We ran r2SCAN meta-GGA on Li6AmO6 (space group R-3m) and found that its americium 6d occupation number per atom is 1.6, its VBM-referenced center of mass of the occupied Am 6d partial DOS is -3.35 eV, its americium 5f occupation number per atom is 5.7, its VBM-referenced center of mass of the occupied Am 5f partial DOS is -1.69 eV, its oxygen 2p occupation number per atom is 5.0 and its VBM-referenced center of mass of the occupied O 2p partial DOS is -2.23 eV.
When Rb2SrV4O12 (space group P4/nbm) is calculated with r²SCAN shifted to the HSE06 gap, the RI at 589 nm (polarization ⊥ c) is 1.85 and the refractive index n in the crystallographic c direction at λ = 589 nm is 1.95.
We ran r²SCAN+rVV10 on Li2SeO3 (space group P-1) and found that its C24 is 0.2 GPa, its C25 is 0.4 GPa, its C26 is -0.5 GPa, its C34 is 1.0 GPa, its C35 is -0.1 GPa and its C36 is -0.5 GPa.
We ran r²SCAN+rVV10 on C10H18N4O3 (space group Cmcm) and found that its principal EFG component Vzz at the N site is -9.86 ×10²¹ V/m², its η of the EFG at N is 0.14, its N quadrupolar coupling magnitude is 4.87 MHz and its highest nuclear quadrupole resonance frequency of nitrogen is 3.83 MHz.
We ran HSE06 hybrid DFT on NaSCN·2H2O (space group P-1) and found that its calculated direct band gap is 5.80 eV and its calculated SOC-corrected band gap is 5.64 eV.
When C6H8GdNO9S (space group P-1) is calculated with r²SCAN+SOC, the spin magnetization is 0.30 T.
We ran r²SCAN shifted to the HSE06 gap on BaPt(AsO4)2 (space group P-3) and found that its photon energy at which the direct absorption coefficient reaches 1 μm⁻¹ is 4.46 eV, its calculated offset of the absorption onset above the band gap is 0.19 eV, its photon energy at which the direct absorption coefficient reaches 10 μm⁻¹ is 4.67 eV, its α at 589 nm (direct transitions only) is 0.00 per μm and its ideal PCE at 0.5 μm absorber thickness (direct transitions only) is 0.0 %.
We ran r2SCAN meta-GGA on YbF2 (space group P4_2/mnm) and found that its Yb–F nearest-neighbor distance is 2.29 Å.
When AgCoF4 (space group Cmmm) is calculated with r²SCAN+U, the largest spin magnetic moment in an atom-centered sphere is 3.03 μ_B.
When ErH2Cl (space group P-3m1) is calculated with r²SCAN+rVV10, the E_form is -1.46 eV atom⁻¹.
When Sn2Mo15S19 (space group P6_3/m) is calculated with r2SCAN meta-GGA, the Mo–S nearest-neighbor distance is 2.40 Å and the Sn–S nearest-neighbor distance is 2.59 Å.
We ran r2SCAN meta-GGA on Cr7Se8 (space group C2/m) and found that its ε2^inter(0.5 eV) is 50, its ε2^inter(0.75 eV) is 24, its ε2^inter(1 eV) is 15, its ε2^inter(1.25 eV) is 11, its ε2^inter(1.5 eV) is 8.1 and its ε2^inter(2 eV) is 4.7.
We ran r2SCAN meta-GGA on Mg2CuAuSb2 (space group Pm) and found that its electronic density of states at the Fermi level N(EF) is 0.085 per eV per atom.
We ran r²SCAN+rVV10 shifted to the HSE06 gap on C12H10N2S2Sn (space group P-1) and found that its photon energy at which the direct absorption coefficient reaches 1 μm⁻¹ is 2.81 eV, its calculated offset of the absorption onset above the band gap is 0.07 eV, its photon energy at which the direct absorption coefficient reaches 10 μm⁻¹ is 2.92 eV, its α at 589 nm (direct transitions only) is 0.00 per μm and its ideal PCE at 0.5 μm absorber thickness (direct transitions only) is 6.5 %.
We ran r²SCAN+rVV10 on CsRbAuCl (space group R3m) and found that its mean Bader atomic volume of cesium is 39.4 Å^3, its mean Bader atomic volume of rubidium is 29.3 Å^3, its mean Bader atomic volume of gold is 50.6 Å^3 and its mean Bader atomic volume of chlorine is 40.0 Å^3.
When CaNiCu (space group Cm) is calculated with r2SCAN meta-GGA, the ħω_p (intraband, unscreened) is 4.29 eV, the lowest of the three principal unscreened plasma energies is 3.76 eV, the lowest plasmon frequency is 7.32 eV, the plasmonic figure of merit −ε′/ε″ at 633 nm is 0.36, the solar absorptance αs (opaque) is 40 % and the visible transmittance T_vis at a film thickness of 10 nm is 33 %.